DFT (r2SCAN) gives B20 NiSi an electron–phonon coupling constant times mean square phonon energy (r2SCAN, including any spin–orbit correction) of 128 meV² and a logarithmic average phonon frequency ω<sub>log</sub> in r2SCAN, including any spin-orbit correction of 17.0 meV.

Eliashberg theory (on r2SCAN's linear response, with PBEsol's spin-orbit correction) predicts that ZrHf<sub>3</sub>C<sub>2</sub> [R-3m] has an electron–phonon coupling constant times mean square phonon energy (r2SCAN, including any spin–orbit correction) of 404 meV² and a logarithmic average phonon frequency ω<sub>log</sub> in r2SCAN, including any spin-orbit correction of 18.6 meV.

DFT (r2SCAN) predicts that InCu<sub>8</sub> [I4/mmm] has an electron–phonon coupling constant times mean square phonon energy (r2SCAN, including any spin–orbit correction) of 57 meV² and a logarithmic average phonon frequency ω<sub>log</sub> in r2SCAN, including any spin-orbit correction of 14.6 meV.

Eliashberg theory (on r2SCAN's linear response, with PBEsol's spin-orbit correction) gives SnLa<sub>2</sub>As [Cmcm] an electron–phonon coupling constant times mean square phonon energy (r2SCAN, including any spin–orbit correction) of 64 meV² and a logarithmic average phonon frequency ω<sub>log</sub> in r2SCAN, including any spin-orbit correction of 9.6 meV.

Eliashberg theory (on r2SCAN's linear response, with PBEsol's spin-orbit correction) predicts that Ba4Au3Ga [Pmm2] has an electron–phonon coupling constant times mean square phonon energy (r2SCAN, including any spin–orbit correction) of 27 meV² and a logarithmic average phonon frequency ω<sub>log</sub> of 6.5 meV.

Eliashberg theory (on r2SCAN's linear response, with PBEsol's spin-orbit correction) gives PtTe2 [P-3m1] an electron–phonon coupling constant times mean square phonon energy (r2SCAN, including any spin–orbit correction) of 67 meV² and a logarithmic average phonon frequency ω<sub>log</sub> in r2SCAN, including any spin-orbit correction of 11.1 meV.

DFT (r2SCAN) gives In<sub>4</sub>TiMg<sub>2</sub> [I4/mmm] an electron–phonon coupling constant times mean square phonon energy (r2SCAN, including any spin–orbit correction) of 74 meV² and a logarithmic average phonon frequency ω<sub>log</sub> in r2SCAN, including any spin-orbit correction of 11.4 meV.

DFT (r2SCAN) predicts that Sc<sub>4</sub>As<sub>3</sub>S [Cmmm] has an electron–phonon coupling constant times mean square phonon energy (r2SCAN, including any spin–orbit correction) of 134 meV² and a logarithmic average phonon frequency ω<sub>log</sub> in r2SCAN, including any spin-orbit correction of 25.0 meV.

DFT (r2SCAN) gives Cu<sub>4</sub>SrP<sub>3</sub> [P4/mmm] an electron–phonon coupling constant times mean square phonon energy (r2SCAN, including any spin–orbit correction) of 138 meV² and a logarithmic average phonon frequency ω<sub>log</sub> of 14.4 meV.

DFT (r2SCAN) predicts that Ca3Cu3Ga8 [Immm] has an electron–phonon coupling constant times mean square phonon energy (r2SCAN, including any spin–orbit correction) of 89 meV² and a logarithmic average phonon frequency ω<sub>log</sub> of 13.9 meV.

DFT (r2SCAN) gives NiZr<sub>3</sub>C [Cmcm] an electron–phonon coupling constant times mean square phonon energy (r2SCAN, including any spin–orbit correction) of 237 meV² and a logarithmic average phonon frequency ω<sub>log</sub> of 20.2 meV.

Eliashberg theory (on r2SCAN's linear response, with PBEsol's spin-orbit correction) predicts that MoHfN [P4/nmm] has an electron–phonon coupling constant times mean square phonon energy (r2SCAN, including any spin–orbit correction) of 459 meV² and a logarithmic average phonon frequency ω<sub>log</sub> in r2SCAN, including any spin-orbit correction of 25.9 meV.